Computed values

[LAK on r²SCAN geometries] low-density a-InGaZnO4 (ρ = 4.75 g/cm³), O atom (bonded to 1 In and 1 Ga at 1.77 to 1.98 Å), defect-free, quenched sample 4 (remark: such values missed their lab check; a learned potential made the glass): quadrupole coupling C_Q of ¹⁷O = -5.61 MHz
[r2SCAN] O interstitial in amorphous In-Zn-O (In:Zn = 2:1), charge -2, as an oxide ion, with O bonded to Zn at 2.02 Å, In at 2.04 Å, In at 2.07 Å (remark: a learned potential made the glass): highest harmonic wavenumber of the defect's atoms, with the host held = 624 cm-1, Bader charge of that O = -1.29 e
[B2GP-PLYP-D3(BJ)//ωB97X-D3(BJ)] Nb–O bond scission on electron attachment to gas-phase NbO giving Nb⁻ and neutral O (remark: not checked against measurements; an atom's spin-orbit lowering may be too small): thermochemical threshold energy at 0 K = 7.12 eV
[r2SCAN] copper interstitial in amorphous CaMgSi2O6, charge 0, mean over cells (remark: a learned potential made the glass): Bader charge of Cu (at the transition state of migration) = 0.25 e, net spin moment (at the transition state of migration) = 1 μB, distance from Cu to its nearest atom (at the transition state of migration) = 2.01 Å, strain energy of the glass (at the transition state of migration) = 1.18 eV
[r²SCAN on HSE06 geometries] α-quartz silicon dioxide, F–Sn complex (F_i–Sn_Si), charge 0, spin 1/2, about C1 symmetry, nucleus: F with 1 Sn at 2.02 Å and 1 O at 2.06 Å, part of the defect, 2.06 Å from the atom with the most spin (remark: HSE06, which gave the structure, may spread the hole too far): net spin on the atom (in its Voronoi cell) = 0.272 electrons
[transition-state theory on optB88-vdW//r²SCAN+rVV10] clean TiN(100) surface, reaction [C4H3S]* + Ru(tmm)(CO)3 → [C4H3S]Ru(tmm)(CO)2* + CO (Ru(tmm)(CO)3 = tricarbonyl(trimethylenemethane)ruthenium) at a full inhibitor layer of thiophene (bound by thiophene → C4H3S* + ½ H2; 3.9 per nm²), less one molecule per cell,, 1.78 nm² cell, gas at 10 Pa (remark: not checked against measurements; other bonds change too; with estimated vibrations): Arrhenius activation energy of desorption of the gaseous product (250 °C) = 0.44 eV, log10 of the rate constant of desorption of the gaseous product in s⁻¹ (250 °C) = 9.6
[PBEsol] cubic NiAl (nickel monoaluminide) (Pm-3m), atomic site-swapping disorder, long-range order parameter 0.91, where 1 is ordered and 0 random: root-mean-square displacement of the atoms from their lattice sites = 0.09 Å, largest principal strain against the perfect crystal at equal volume (in any cell, uncertain by up to 2 points) = 0.5 %
[HSE06 on r²SCAN geometries] amorphous mixed oxide of indium, gallium and zinc in the atomic proportions 1:2:1, In atom (neighbours O at 2.07, 2.19, 2.19, 2.20 and 2.21 Å; nearest metal Zn at 3.06 Å; 2.4 Å from the defect) at an O vacancy holding one H (charge 0; as H on metal; the missing O was bonded to 2 In and 1 Ga; nearest metals Zn at 1.7 Å, Ga at 1.9 Å, In at 2.4 Å, In at 2.5 Å and In at 3.8 Å) (remark: a learned potential made the glass; it may ionize in a larger cell; this form is never the stable one in HSE06): net s spin on the atom (in its PAW sphere) = 0.004 electrons, net p spin on the atom (in its PAW sphere) = 0.002 electrons, net d spin on the atom (in its PAW sphere) = 0.001 electrons
[DD-RSH-CAM] sinoite (disilicon dinitride oxide), Cu substituting for Si (Cu_Si) (remark: less sure for a partly filled d or f shell; a charge may not be stable; the host's gap may be too wide; this method missed its lab check): transition level above valence band (-2/-3) = 7.91 eV, transition level below conduction band (-2/-3) = 0.20 eV
[ωB97M-V//ωB97X-D3(BJ)] gas-phase dissociative ionization e⁻ + Mo(allyl)(CO)2 → Mo(allyl)(CO)⁺ + CO + 2 e⁻ (remark: not checked against measurements; far from the other functionals; a ground state's spin is unsure): thermochemical threshold energy at 0 K = 7.93 eV
[r2SCAN] amorphous mixed oxide of indium, gallium and zinc in the atomic proportions 4:1:1, Zn atom (bonded to 5 O at 1.92 to 2.16 Å), defect-free, quenched sample 2 (remark: such values missed their lab check; a learned potential made the glass): quadrupole coupling C_Q of ⁶⁷Zn = -19.0 MHz, field-gradient asymmetry η = 0.76
[r2SCAN] interstitial H at the Σ7 (321)[-111] symmetric tilt grain boundary in CsCl-type RuAl, most stable interstitial site, one solute atom per 1.00 nm² (remark: not checked against measurements): segregation energy from an interstitial site in bulk RuAl (negative if bound) = -0.45 eV
[r2SCAN] an extra Ag atom in amorphous Ru50Ta50, relaxed from the largest voids, mean over sites (remark: a learned potential made the glass): Bader charge of Ag (at the easiest hop's saddle) = -0.59 e, Bader volume of Ag (at the easiest hop's saddle) = 17.4 Å³, magnetic moment of Ag (at the easiest hop's saddle) = 0.0 μB, distance from Ag to its nearest atom (at the easiest hop's saddle) = 2.54 Å
[HSE06] 4H-SiC (P63mc), As on Si's site next to interstitial O, 4H polytype, charge 0, spin 1/2, on the quasi-cubic site of Si, about C1 symmetry, nucleus: Si with 1 O at 1.63 Å and 3 C at 1.85 to 1.87 Å, with the most spin (remark: this charge is never the stable one; probably depends on the cell's size; the isotropic part lacks core polarization): isotropic ²⁹Si hyperfine coupling a = -111 MHz, axial ²⁹Si hyperfine coupling b (A∥ = a + 2b) = -19.1 MHz
[r2SCAN] Hf0.5Zr0.5O2 in the polar orthorhombic Pca2_1 structure doped with Ge at 6.25% of cation sites and containing uncompensated O vacancies at 3.12% of O sites, stress-free, one quasi-random Hf15Zr15Ge2O62 cell, uniform polarization reversal with oxygen crossing the cation planes, through Pbcm (remark: not checked against measurements): switching barrier = 152.9 meV per formula unit, energy of the reversed state relative to the start, with the dopants left in place = 1.1 meV per formula unit, spontaneous polarization (half the charge switched along c) = 73.6 μC/cm²
[optB88-vdW//r²SCAN+rVV10] bare W(110), reaction [C4H10O3P]H* + Mo(NtBu)2(NMe2)2 → [C4H10O3P]Mo(NtBu)2(NMe2)* + HNMe2 (Mo(NtBu)2(NMe2)2 = bis(tert-butylimido)bis(dimethylamido)molybdenum) at a full inhibitor layer of butylphosphonic acid (bound by BuPO3H2 → PC4H10O3* + ½ H2; 5.4 per nm²), less one molecule per cell,, 1.48 nm² cell (remark: not checked against measurements; a product has no bond to the surface, and might desorb; other bonds change too; the reference layer relaxed to a lower form): reaction energy (from the separated reactants to the separated products) = 0.05 eV